Crystal & Space group & Theory & Modulus of elasticity in shear [GPa] & Modulus of elasticity in tension [GPa] \\
\hline
Zr3Co4Ge4 & Immm, No. 71 & DFT (r2SCAN) & 99 & 244 \\
Co6Ir4Zn2Ga7Al & C2/m, No. 12 & DFT-PBEsol & 98 & 256 \\
Ni2Pd6CuAu3Al6 & Cm & DFT (r2SCAN) & 43 & 120 \\
TaMnAl6 & P4/mmm, No. 123 & DFT (r2SCAN) & 98 & 232 \\
AgZn2AlTe4 & Pmn21, No. 31 & DFT (r2SCAN) & 21 & 55 \\
Sc3Co & Pnma, No. 62 & DFT (r2SCAN) & 23 & 62 \\
SrZnSi & P63/mmc, No. 194 & DFT (r2SCAN) & 44 & 103 \\
Co15Cr(TeO3)8F16 & P1, No. 1 & r2SCAN+U & 42 & 107 \\
Cs2Cd3Te4 & Ibam, No. 72 & r2SCAN+rVV10 & 10 & 26 \\
Hf2GaC & P63/mmc, No. 194 & DFT (r2SCAN) & 110 & 266 \\
2H-BaMnO3 & P63/mmc & DFT (r2SCAN) & 29 & 78 \\
RhSnSb & F-43m, No. 216 & DFT (r2SCAN) & 15 & 44 \\
RbBa4O4 & I4/mmm & DFT (r2SCAN) & 13 & 29 \\
Fe3Co2As4 & P42/m, No. 84 & DFT (r2SCAN) & 38 & 101 \\
CsRbSc2O4 & P4mm, No. 99 & r2SCAN+rVV10 & 28 & 72 \\
SrNb2O4 & Pmm2, No. 25 & DFT (r2SCAN) & 80 & 206 \\